Task: estimate the harmonic transition-state theory on r²SCAN+rVV10//rev-vdW-DF2 result for the reaction ZnCl* + H* → Zn* + HCl* on Ru(0001) (remark: the same calculation in rev-vdW-DF2 missed its lab check on barriers).
Answer: log10 of the forward rate constant in site⁻¹ s⁻¹ at 200 °C and unit coverages -5.3, log10 of the forward rate constant in site⁻¹ s⁻¹ at 300 °C and unit coverages -2.0, log10 of the forward rate constant in site⁻¹ s⁻¹ at 400 °C and unit coverages 0.4 and log10 of the site-normalized backward rate constant in s⁻¹ at unit coverages, 300 °C 11.3

Q: What does harmonic transition-state theory on r²SCAN+rVV10//rev-vdW-DF2 give for *Si2H6 → *SiH3SiH2 + *H on (CH3)3CN*-precovered Mo(110), 2.9 (CH3)3CN* nm⁻² (periodic surface cell of 1.75 square nanometres) (remark: the same calculation in rev-vdW-DF2 missed its lab check on clean surfaces' barriers; it may split as it lands; the saddle is mainly another motion than the bond's breaking)?
A: The decadic logarithm of the forward rate coefficient in s⁻¹ at 200 °C is 9.2, the decadic logarithm of the forward rate coefficient in s⁻¹ at 300 °C is 9.6 and the decadic logarithm of the forward rate coefficient in s⁻¹ at 400 °C is 9.9.